First-principles data

Compound, System, Functional, Remark, ΔEr (each adsorbed species calculated separately) [eV]
dissociation step EtC5H5(ad) → EtC5H4(ad) + H(ad) on the Ru(10-11) facet, EtCpH: 1-ethylcyclopentadiene, r²SCAN+rVV10//rev-vdW-DF2, not checked against measurements, -0.69